Within PBE+D3(BJ), W4SeS7 (space group Cm) (-1% biaxial strain in the (100) plane) (remark: doubtful) is found to have an electron effective mass of 0.46 m₀. Within PBEsol+U, cubic BTO (space group Pm-3m) (under biaxial strain of +3% in the (001) plane) is found to have an electron effective mass of 0.65 m₀. When BaTiO3 (P4mm) is measured, the electron mass is 6.5 m_e (n-type). Within GGA-PBEsol, beta-Si3N4 (space group P63/m) (-1% biaxial strain in the (0001) plane) (remark: doubtful) is found to have an electron effective mass of 0.49 m₀. Experiment gives Si3N4 (amorphous) an electron mass of 0.5 m_e (film, approximate value). Within GGA-PBEsol, PZT 50/50 (space group P4/mmm) (remark: doubtful) is found to have an electron effective mass of 0.27 m₀. Li2TeO3 (space group C2/c) (-3.6% biaxial strain in the (001) plane) was studied in PBE+D3(BJ), where its electron effective mass equals 1.27 m₀. Ga4TeSe2S (space group P3m1) was studied in PBEsol+D3(BJ), where its electron effective mass equals 0.11 m₀. Within GGA-PBEsol, Sn2ScTaO6 (space group Fm-3m) is found to have an electron effective mass of 0.24 m₀. defect chalcopyrite zinc thiogallate was studied in GGA-PBEsol, where its electron effective mass equals 0.22 m₀.